cubic ordered GaSb₀.₂₅As₀.₇₅ (space group P-43m, no. 215) | HSE06 hybrid DFT | minimum vertical separation between the two lowest conduction bands near the CBM (HSE06, up to 5 eV): 1.00 eV
tetragonal ZnSnP₂ (space group P-4m2, no. 115) | HSE06 hybrid DFT | minimum vertical separation between the two lowest conduction bands near the CBM (HSE06, up to 5 eV): 0.62 eV
stannite-type Cu₂CdSnS₄ | HSE06 hybrid DFT | minimum vertical separation between the two lowest conduction bands near the CBM (HSE06, up to 5 eV): 1.85 eV | HSE06 limited electron DOS mass: 0.16 m_0
tetragonal ordered CdTe₀.₅S₀.₅ (space group P-4m2, no. 115) | HSE06 hybrid DFT | minimum vertical separation between the two lowest conduction bands near the CBM (HSE06, up to 5 eV): 2.42 eV | HSE06 mean effective mass m* of the heavier charge carrier: 0.40 m_0
orthorhombic PtGeIrAsS₂ (space group Pca2₁, no. 29) | HSE06 hybrid DFT | minimum vertical separation between the two lowest conduction bands near the CBM (HSE06, up to 5 eV): 0.16 eV
ZnSnO2 (space group Pnnm), carriers: electrons | HSE06 hybrid DFT | minimum vertical separation between the two lowest conduction bands near the CBM (HSE06, up to 5 eV): 0.04 eV | HSE06 limited electron DOS mass: 0.59 m_0
tetragonal ordered Na₀.₅Li₀.₅Ca₂SbO (space group P-4m2, no. 115) | HSE06 hybrid DFT | minimum vertical separation between the two lowest conduction bands near the CBM (HSE06, up to 5 eV): 0.24 eV | HSE06 mean effective mass m* of the heavier charge carrier: 0.35 m_0
rhombohedral ZnGa₃ON₃ (space group R3m, no. 160) | HSE06 hybrid DFT | minimum vertical separation between the two lowest conduction bands near the CBM (HSE06, up to 5 eV): 2.28 eV
hexagonal CaCuP (space group P6₃/mmc, no. 194) | HSE06 hybrid DFT | minimum vertical separation between the two lowest conduction bands near the CBM (HSE06, up to 5 eV): 0.08 eV | HSE06 limited electron DOS mass: 2.51 m_0
monoclinic HfSe₂S (space group P2₁/m, no. 11), carriers: electrons | HSE06 hybrid DFT | minimum vertical separation between the two lowest conduction bands near the CBM (HSE06, up to 5 eV): 0.14 eV | HSE06 limited electron DOS mass: 0.83 m_0
ZnGa2GeN4 (space group I-42m) | HSE06 hybrid DFT | minimum vertical separation between the two lowest conduction bands near the CBM (HSE06, up to 5 eV): 1.41 eV
InGeSe (space group R-3m) | HSE06 hybrid DFT | minimum vertical separation between the two lowest conduction bands near the CBM (HSE06, up to 5 eV): 0.87 eV | HSE06 limited electron DOS mass: 0.08 m_0
monoclinic In₂Se₃ (space group Cm, no. 8), carriers: both | HSE06 hybrid DFT | minimum vertical separation between the two lowest conduction bands near the CBM (HSE06, up to 5 eV): 0.13 eV | HSE06 hole effective mass along the lightest direction: 0.51 m_0 | HSE06 hole effective mass along the heaviest direction: 3.74 m_0 | assured hole DOS mass mdh calculated with the HSE06 hybrid functional: 2.56 m_0 | HSE06 hole complexity factor: 4.3 | assured hole Fermi surface complexity factor (HSE06): 4.0
rhombohedral AlB₄P₄N (space group R3m, no. 160) | HSE06 hybrid DFT | minimum vertical separation between the two lowest conduction bands near the CBM (HSE06, up to 5 eV): 0.34 eV
TiSn3O8 (space group Pc), carriers: electrons | HSE06 hybrid DFT | minimum vertical separation between the two lowest conduction bands near the CBM (HSE06, up to 5 eV): 0.64 eV
monoclinic TiSe₂S (space group P2₁/m, no. 11), carriers: both | HSE06 hybrid DFT | minimum vertical separation between the two lowest conduction bands near the CBM (HSE06, up to 5 eV): 0.17 eV | HSE06 hole effective mass along the lightest direction: 0.45 m_0 | HSE06 hole effective mass along the heaviest direction: 14.74 m_0 | assured hole DOS mass mdh calculated with the HSE06 hybrid functional: 2.08 m_0 | HSE06 hole complexity factor: 3.6 | assured hole Fermi surface complexity factor (HSE06): 3.6